DFT results

Calculations on an oxygen divacancy in rutile tin dioxide (P4$_{2}$/mnm) with HSE yield a pairing energy (positive means attraction) for V$_{O}^{1+}$ + V$_{O}^{1+}$ → (V$_{O}$–V$_{O}$)$^{2+}$ of 1.60 eV.
Calculations on a cubic Rb$_{2}$KFeF$_{6}$(100) slab (Fm-3m) (outermost layer KFeF$_{4}$, subsurface F, from the bulk band edges) with HSE yield an electron affinity of 2.29 eV.
With r2SCAN+rVV10, we obtain for monoclinic Na$_{2}$SiO$_{2}$(OH)$_{2}$·5H$_{2}$O (P2$_{1}$) an exfoliation energy E$_{exf}$ with the layer frozen at its bulk geometry of 173.9 meV/Å^2, a bulk interlayer spacing of 5.87 Å and a shortest interatomic distance between layers of 1.56 Å.
Calculations on a monoclinic Zr$_{8}$C$_{3}$N$_{2}$(001) slab (C2/m) (outermost layer half a plane of C, subsurface 4 Zr) with r²SCAN yield a mean tensile surface stress (τ$_{11}$ + τ$_{22}$)/2 of 1.2 N/m.
With r2SCAN+rVV10, we obtain for a chalcopyrite In$_{0.5}$Al$_{0.5}$As(110) slab (outermost layer As, subsurface InAl) an outward relaxation of surface As atoms relative to the slab center of 0.23 Å.
Calculations on an orthorhombic LaMg$_{4}$Co(101) slab (Pmma) (outermost layer Mg, subsurface La) with r²SCAN yield an E$_{vac}$ − E$_{F}$ of 3.37 eV.
With HSE, we obtain for a random alloy of GeSe1.875O0.125 (I-42d) (remark: The cell didn't keep the structure that is given, since its atoms moved up to 0.9 Å from their sites, so its values are those of a distorted form) a calculated band gap with SOC of 2.38 eV and a calculated direct band gap of 2.64 eV.
Calculations on a dilute O solute on N's site in η-Ta2N3 (Pnma) with r²SCAN (remark: Another defect let the crystal relax to a form that is 3 meV per atom lower, so the crystal may be unstable, though in a metal so small a gain may come from the sampling of k-points; with a chemical potential of -1.02 eV for the replaced atom) yield a solution energy relative to the elemental solute of -3.84 eV.
With r²SCAN, we obtain for C on O's site next to Ca on Ga's site in beta-Ga2O3 (C2/m) (remark: the host may rearrange around C_O–Ca_Ga(+1)) a metastable (1+/2+) charge transition level above the VBM of 1.51 eV.
Calculations on a promethium-on-calcium substitution in rhombohedral calcium stannate (R-3) (under the most favorable growth conditions for the defect) with r2SCAN with HSE06 band edges (remark: further charges may be stable) yield a formation energy with the Fermi level at midgap of -0.31 eV.
Calculations on Eu on Zn's site in Zn2Si2As3P (C2) with r2SCAN with HSE06 band edges yield a zero-phonon line (ZPL) for electron capture at q = +1 of 1.32 eV, a reorganisation energy λ for electron capture by a centre of charge +1 of 0.14 eV, an average phonon energy ⟨ħω⟩ for electron trapping at a defect of charge +1 of 26 meV, a classical ΔE$_{b}$ for nonradiative electron capture at charge +1 of 2.39 eV, a luminescence band maximum for radiative capture of an electron by the defect with charge +1 of 1.18 eV and an emission FWHM at 300 K for electron capture in charge state +1 of 0.21 eV.
With r2SCAN+rVV10, we obtain for an orthorhombic iodosyl trifluoride(001) slab (P2$_{1}$2$_{1}$2$_{1}$) (outermost layer F, subsurface F and I) a surface energy of 0.18 J m⁻².
With r²SCAN, we obtain for a cubic ThNiSn(111) slab (F-43m) (outermost layer Th, subsurface Ni, from the bulk band edges) an electron affinity of 2.13 eV.
Calculations on a monoclinic BiAlS$_{3}$(001) slab (P2$_{1}$/c) (outermost layer S, subsurface Al, from the bulk band edges) with r2SCAN+rVV10 yield an electron affinity of 3.78 eV.
With r²SCAN, we obtain for an orthorhombic UPdGe(101) slab (Pnma) (outermost layer U$_{2}$PdGe, subsurface PdGe) an E$_{vac}$ − E$_{F}$ of 3.13 eV.
Calculations on a triclinic BiMnVO$_{5}$(100) slab (P-1) (outermost layer BiO, subsurface O) with r2SCAN+U yield an energy of filled surface states above the top of the valence band of 0.21 eV and a mean tensile surface stress (τ$_{11}$ + τ$_{22}$)/2 of 0.1 N/m.
Calculations on antisite sulfur on the tin sublattice in monoclinic KSnPS$_{4}$ (P2$_{1}$/c) with r2SCAN with HSE06 band edges (remark: further charges may be stable) yield a (2-/0) charge transition level above the VBM of 1.04 eV and a (2-/0) charge transition level below the CBM of 1.51 eV.
Calculations on As on N's site next to P on N's site in wurtzite GaN (P63mc) with r²SCAN yield a (1+/2+) charge transition level above the VBM of 0.34 eV and a (0/1+) charge transition level above the VBM of 0.59 eV.
Calculations on a copper-site vacancy in cubic La$_{3}$Cu$_{3}$Bi$_{4}$ (I-43d) (under the most favorable growth conditions for the defect) with r2SCAN+rVV10 with HSE06 band edges yield a defect formation energy of the 0 charge state for E$_{F}$ at the valence band edge of 0.31 eV and a defect formation energy of the -1 charge state for E$_{F}$ at the valence band edge of 0.33 eV.
Calculations on a tetragonal ordered ZrTiGe$_{0.5}$Si$_{0.5}$(101) slab (P4mm) (outermost layer half a plane of Zr, subsurface Ti) with r²SCAN yield an E$_{vac}$ − E$_{F}$ of 3.32 eV.
With r²SCAN, we obtain for the (101) facet of tetragonal Sc$_{2}$VO$_{4}$(AsO$_{4}$) (I-4m2) (outermost layer Sc, subsurface 2 O, O and OAs, from the bulk band edges) an electron affinity of 3.48 eV.
Calculations on an antifluorite distrontium silicide(111) slab (outermost layer Sr, subsurface Si, from the bulk band edges) with HSE yield a VBM depth below vacuum of 2.58 eV.
With r2SCAN+rVV10 with HSE06 band edges, we obtain for antisite barium on the yttrium sublattice in triclinic Ba$_{2}$YAlSe$_{5}$ (P-1) an acceptor ionization energy (1-/0) of 0.68 eV and a (1-/0) charge transition level below the CBM of 1.85 eV.
With r²SCAN, we obtain for a neutral vacancy on the magnesium sublattice in double perovskite Ba2MgUO6 (μ_Mg at the Mg-rich limit) an E$_{form}$ of 8.94 eV.